Calculated properties

formula	space group	theory	result
LaTi2Al20	Fd-3m	r2SCAN meta-GGA	bulk elastic modulus 93 GPa
intermetallic Sc₂Pt₂Sn	C2/c	r2SCAN meta-GGA	Drude plasma frequency 2.70 eV; √⟨v_F²⟩ 3.30 ×10⁵ m/s; ρλ 24.3 ×10⁻¹⁶ Ω m²; lowest Drude plasma frequency 1.97 eV; maximum plasma energy ħω_p 3.22 eV; ρλ along the most favorable axis 18.4 ×10⁻¹⁶ Ω m²
lithium manganese zirconium sulfide (Li₂MnZrS₄)	P2/m	r2SCAN meta-GGA	modulus of the zirconium nuclear quadrupole coupling e²Qq/h 18.7 MHz; position of the highest-frequency peak in the zirconium NQR spectrum 5.59 MHz
intermetallic Zr₂CoZn	P4/mmm	r2SCAN meta-GGA	Zr 4d PDOS per atom integrated over occupied states 3.4; occupied Zr 4d band center relative to the Fermi level -1.87 eV; Co 3d PDOS per atom integrated over occupied states 7.7; occupied Co 3d band center relative to the Fermi level -2.38 eV; Zn 3d PDOS per atom integrated over occupied states 9.9; occupied Zn 3d band center relative to the Fermi level -7.21 eV
Hf3NiIr2Al3	P-62m	r2SCAN meta-GGA	E_form -0.91 eV/atom
intermetallic Ba₂MgAg	Cmcm	r2SCAN meta-GGA	Drude plasma frequency 2.90 eV; √⟨v_F²⟩ 3.40 ×10⁵ m/s; ρλ 21.3 ×10⁻¹⁶ Ω m²; lowest Drude plasma frequency 2.77 eV; maximum plasma energy ħω_p 2.99 eV; ρλ along the most favorable axis 20.3 ×10⁻¹⁶ Ω m²
yttrium cobalt telluride (Y₅Co₂Te)	I4/mcm	r2SCAN meta-GGA	closest Y–Co contact distance 2.88 angstrom; closest Y–Te contact distance 3.30 angstrom
Ca2Cu7Zn	P-4m2	r2SCAN meta-GGA	density of states at the Fermi level 0.38 per eV per atom
La₂O₂Sb	I4/mmm	r2SCAN meta-GGA	density of states at the Fermi level 0.17 per eV per atom
intermetallic LaYRu₂Ga₂	P3̄m1	r2SCAN meta-GGA	worst-axis ρ0λ 22.6 ×10⁻¹⁶ Ω m²
intermetallic Ni₃Pt₂Cu₃	Pmmm	r2SCAN + spin-orbit coupling	MCA constant 0.56 MJ/m³; magneto-crystalline anisotropy energy E_MCA 0.11 meV per magnetic atom; magnetocrystalline anisotropy field μ₀H_A 4.3 T; magnetic hardness parameter κ 2.57; BH_max limit 21 kJ/m³; spin contribution to the magnetization 0.33 T
rubidium indium aluminum iodide (RbInAl₂I₈)	P3̄	r2SCAN+rVV10	distance to the convex hull 29 meV per atom; cohesive energy 2.77 eV/atom; D_calc 4.00 g/cm^3; E_form (SOC) -0.869 eV/atom
CaMnP2O7	P21/c	r2SCAN+U	Mn 3d PDOS per atom integrated over occupied states 5.2; Mn 3d-band center vs. VBM (occupied states) -2.16 eV; P 3p PDOS per atom integrated over occupied states 1.1; P 3p-band center vs. VBM (occupied states) -6.37 eV; O 2p PDOS per atom integrated over occupied states 5.1; O 2p-band center vs. VBM (occupied states) -4.01 eV
BrI₂Tl₃	Immm	r2SCAN+rVV10	∂Eg/∂p -200 meV/GPa; theoretical band-gap deformation potential dE_g/d ln V 3.87 eV; theoretical derivative of the smallest direct gap with respect to ln V 3.62 eV; inverse volume compressibility 19.4 GPa
FeMgO₁₄P₄V	P1	r2SCAN+U	hole effective mass mh* at 7° from [100] 12 m₀; effective hole mass along a direction tilted 9° from the normal to the a–b plane 39 m₀
Sc4CuZnAl2	R-3m	r2SCAN meta-GGA	bulk elastic modulus 84 GPa